| formula | space group | case | method | remark | defect formation energy [eV] |
|---|---|---|---|---|---|
| Ti2CoCu3Al2 | Pm | neutral Ti vacancy (next to 4 Al, 6 Cu and 4 Ti), 32-atom cell, from the pure elements | HSE06 | doubtful: it includes the strain energy of another functional's geometry | 1.56 |
| Fr4AuCl3 | Cmmm | neutral Au vacancy, 32-atom cell, from the pure elements | PBEsol | - | 0.38 |